Simulation summary

LAK on r²SCAN geometries predicts that a Ga atom (bonded to 4 O at 1.83 to 1.94 Å) in amorphous form of InGaZnO4 (undefected host, quenched structure no. 5) (remark: such values missed their lab check; a learned potential made the glass) has a quadrupole coupling C_Q of ⁷¹Ga of 19.5 MHz.